First-principles data

| formula | space group | method | result |
|---|---|---|---|
| Hf24SnGe7O64 | P-42m | r2SCAN | ΔH_f -3.29 eV/atom |
| (0001) 211 MAX phase Ta2AlC surface | - | the study of adsorption in BEEF-vdW (on RPBE's structures) | BEEF-vdW ensemble standard deviation of the CO adsorption energy 0.24 eV |
| (123) orthorhombic Cu5Al6 surface | Immm, #71 | r2SCAN | workfunction 4.54 eV |
| tetragonal Ba5Hf4S13 | I4/mmm, #139 | G0W0 with spin-orbit coupling | theoretical band-gap energy 1.71 eV |